## Ge3N4 (space group P31c, no. 159), neutral N vacancy (site 4 of 4), Ge-rich environment, 28 atoms per supercell
SevenNet-l3i5+D3(BJ) (machine-learned potential) results
energy of formation: 1.61 eV

## SeS (space group P2, no. 3), neutral S vacancy (next to 2 Se), Se-rich environment, 24 atoms per supercell
TPSS results
remark: doubtful: it includes the strain energy of another functional's geometry
energy of formation: 0.94 eV

## ScInSi2O7 (space group C2, no. 5), neutral O vacancy (site 4 of 4), 33 atoms per supercell, pure elements as reference
DFT-r2SCAN results
energy of formation: 5.80 eV

## BiSbS3 (space group Cm, no. 8), neutral Sb vacancy (5-fold site), 30 atoms per supercell, pure elements as reference
rev-vdW-DF2 results
remark: doubtful: it includes the strain energy of another functional's geometry
energy of formation: 1.61 eV

## defect chalcopyrite ZnGa2S4, neutral Ga vacancy (site 2 of 2), 35 atoms per supercell, pure elements as reference
r2SCAN+rVV10 results
remark: doubtful: it includes the strain energy of another functional's geometry
energy of formation: 5.84 eV

## Na14Mn2O9 (space group P-3, no. 147), neutral Na vacancy (site 3 of 3), 25 atoms per supercell, pure elements as reference
SCAN results
remark: doubtful: it includes the strain energy of another functional's geometry
energy of formation: 1.03 eV

## In3GaTe2Se2 (space group P3m1, no. 156), neutral Se vacancy (next to 3 In), 32 atoms per supercell, pure elements as reference
PBE+D3(BJ) results
energy of formation: 2.43 eV

## CoNi3Si8 (space group Pmmm), neutral Si vacancy (next to 2 Co, 2 Ni and 6 Si), 24-atom cell, from the pure elements
MACE-MPA-0 (machine-learned potential) results
energy of formation: 1.30 eV